Simulation summary

Q: What does r2SCAN meta-GGA give for substitutional Ge on the O site (next to 4 Ca) in Ca2Ta2O7 (Fd-3m) (1 out of 28)?
A: The substitution energy E_sub is 10.05 eV.

Q: What does SG4 give for substitutional As on the P site in Cu3P (P63cm) (1 out of 6) (remark: doubtful: it includes the strain energy of another functional's geometry)?
A: The substitution energy E_sub is 0.56 eV.

Q: What does r2SCAN meta-GGA give for Zn substituting for In in In2Ga3As4Sb (F222) (1 in 6)?
A: The substitution energy E_sub is 0.10 eV.

Task: estimate the PET-OMat-S (machine-learned potential) result for substitutional Pb on the Cu site in 2H-YCuO2 (P63/mmc) (1 out of 8).
Answer: substitution energy E_sub 1.35 eV

Q: What does DFT-LDA give for Na substituting for Si in BaSi2 (P4332) (1 in 16) (remark: doubtful: it includes the strain energy of another functional's geometry)?
A: The substitution energy E_sub is 1.09 eV.

Q: What does rVV10 give for substitutional Cd on the Zn site in Zr3IrRhAuZn3 (P3) (1 out of 9) (remark: doubtful: it includes the strain energy of another functional's geometry)?
A: The substitution energy E_sub is 0.55 eV.

Q: What does HSE06 hybrid DFT give for substitutional N on the Si site (site 2 of 2) in ZrTiPt2Si2 (P-4m2) (1 out of 8)?
A: The substitution energy E_sub is 4.69 eV.

Q: What does optB88-vdW give for substitutional As on the Al site (next to 4 Al and 8 Ni) in Ni5Al3 (Cmmm) (1 out of 12) (remark: doubtful: it includes the strain energy of another functional's geometry)?
A: The substitution energy E_sub is 1.33 eV.

Q: What does r2SCAN meta-GGA give for substitutional Hg on the Zn site in RbZn2BO3Br2 (R32) (1 out of 8)?
A: The substitution energy E_sub is 2.76 eV.

Task: estimate the DFT (PBEsol) result for substitutional Sr on the Ba site in Ba2PbB6O12 (R-3) (1 out of 4).
Answer: substitution energy E_sub 0.13 eV

Task: estimate the r2SCAN meta-GGA result for substitutional Ru on the Mn site in NaCl-type MnN (1 out of 16) (remark: not the ground state).
Answer: substitution energy E_sub 2.19 eV

Task: estimate the r2SCAN meta-GGA result for substitutional Ti on the Hf site in Hf2CrB6 (P-31m) (1 out of 6).
Answer: substitution energy E_sub -0.15 eV

Task: estimate the rVV10 result for substitutional Br on the Cl site in YOCl (R-3m) (1 out of 8).
Answer: substitution energy E_sub 0.48 eV

Task: estimate the optB88-vdW result for As substituting for Te (site 2 of 3) in Zr2Ti2Se5Te3 (P1) (1 in 9) (remark: doubtful: it includes the strain energy of another functional's geometry).
Answer: substitution energy E_sub 0.99 eV

Task: estimate the r2SCAN-L result for substitutional Zn on the Pt site in Pt4Ag5 (I4/mmm) (1 out of 12) (remark: doubtful: it includes the strain energy of another functional's geometry).
Answer: substitution energy E_sub -0.92 eV

Q: What does r2SCAN+rVV10 give for substitutional In on the Sn site (site 2 of 3) in HfSn3S8 (Pm) (1 out of 6)?
A: The substitution energy E_sub is 0.59 eV.

Q: What does r2SCAN+SOC give for substitutional Sn on the Nb site (5-fold site) in BaNb4O6 (P4/mmm) (1 out of 16)?
A: The substitution energy E_sub is 3.52 eV.

Task: estimate the r2SCAN meta-GGA result for substitutional Cu on the Ni site in NiSe (R-3m) (1 out of 14) (remark: doubtful: it includes the strain energy of another functional's geometry).
Answer: substitution energy E_sub 0.32 eV

Q: What does MACE-MPA-0 (machine-learned potential) give for substitutional Fe on the Mn site in MnRu2Sb (Fm-3m) (1 out of 8)?
A: The substitution energy E_sub is 0.46 eV.

Q: What does MS1 give for substitutional Au on the Cd site in rocksalt CdSe (1 out of 16) (remark: doubtful: it includes the strain energy of another functional's geometry)?
A: The substitution energy E_sub is 1.18 eV.

Task: estimate the DFT (PBEsol) result for substitutional Ti on the Lu site in La2YLuO6 (P21/c) (1 out of 4).
Answer: substitution energy E_sub 1.86 eV

Q: What does r2SCAN meta-GGA give for Ta substituting for Ti (site 2 of 2) in Ti3SnC (C2/m) (1 in 18)?
A: The substitution energy E_sub is 0.94 eV.

Task: estimate the DFT (PBEsol) result for Mg substituting for Ta in TaSi2 (P3112) (1 in 9).
Answer: substitution energy E_sub 2.63 eV

Q: What does DFT (PBEsol) give for Sn substituting for Bi in BiGaO3 (Pmc21) (1 in 6)?
A: The substitution energy E_sub is 0.59 eV.